single Al atom adsorbed on the pristine β-Si3N4(0001) surface; r2SCAN+rVV10 (remark: it lies within the top layers, so is no ordinary adatom; the surface is metastable, as it has a lower form); shortest interatomic distance to N at the equilibrium adsorption site (lowest in energy): 1.87 Å; had at the global-minimum site (zero at the clean surface's outermost atom): -0.26 Å; Bader charge in the most favourable adsorption site: 2.46 e; size of the adatom's Hirshfeld spin moment at its lowest-energy binding site: 0.09 Bohr magnetons
single Hf atom adsorbed on the pristine β-Mo2N(001) surface; rev-vdW-DF2; shortest interatomic distance to N at the equilibrium adsorption site (lowest in energy): 2.01 Å; had at the global-minimum site (zero at the clean surface's outermost atom): 1.62 Å; Bader charge in the most favourable adsorption site: 0.79 e; size of the adatom's Hirshfeld spin moment at its lowest-energy binding site: 0.00 Bohr magnetons